{"compound": "Al4V2Y", "space_group": "I4/mmm, no. 139", "system": "fixed YNb2Al4 cell", "method": "HSE12s", "calculated bandgap energy [eV]": 0.00}
{"compound": "Ba2LaTaO6", "space_group": "R-3", "method": "B1WC", "calculated bandgap energy [eV]": 5.04}
{"compound": "FeRuZrSc", "space_group": "F-43m, no. 216", "system": "-1.5% equibiaxial strain in (001)", "method": "HSE06", "calculated bandgap energy [eV]": 0.00}
{"compound": "ZnSiN2", "space_group": "I-42d", "system": "-1% biaxial strain in the (001) plane", "method": "HSE06", "calculated bandgap energy [eV]": 4.68}